compound; symmetry; system; functional; result
silicon diselenide; P-3m1; -3% strain along [11-20], no Poisson relaxation; r2SCAN+D3(BJ); "strain energy per atom 11.46 meV atom⁻¹; uniaxial stress (tension positive) -5.886 GPa"
GaB4AsSb4; Cm; ε_biax = -2.4% in the (001) plane; PET-OMAD-S (machine-learned potential); "strain energy per atom 12.60 meV atom⁻¹; mean in-plane stress σ∥ (positive = tensile) -4.620 GPa"
K2CdSiTe4; I-42m; ε_biax = +1% in the (110) plane; r²SCAN; "strain energy per atom 0.951 meV atom⁻¹; mean in-plane stress σ∥ (positive = tensile) 0.446 GPa"
Sn4Ge2Se3Te3; P2/m; ε_biax = +1% in the (001) plane; LDA; "strain energy per atom 1.430 meV atom⁻¹; mean in-plane stress σ∥ (positive = tensile) 0.857 GPa"